First-principles data

compound & space group & case & theory & calculated band gap E$_g$ [eV] & measured \\
\hline
rock salt barium telluride & - & - & GW (G0W0 from PBE) & 2.5 & - \\
ZnSnO$_2$ & Pmma & - & rev-vdW-DF2 & 0.0 & - \\
InBiS$_3$ & - & atomically thin sheet & HSE06+D4 & 2.2 & - \\
ordered Hf$_{0.75}$Zr$_{0.25}$O$_2$ & P$\bar{4}$2m & -2.25% equibiaxial strain in (001), other strain components zero & DFT (r2SCAN) & 5.1 & - \\
Hf3Zr2N5 & R-3m & - & DFT (PBEsol) & 0.0 & - \\
KRbAs$_2$F$_{12}$ & P$\bar{1}$ & - & HSE06@PBE & 7.8 & - \\
SnCdS$_3$ & R3m & uniaxial strain ε = +1.5% along [1$\bar{1}$00] & PBE+D3(BJ) & 0.0 & - \\
rock-salt CdS & Fm-3m & - & GW (G0W0 from PBE) & 0.9 & CdS (phase not stated): band gap 2.4 eV (direct, bulk) \\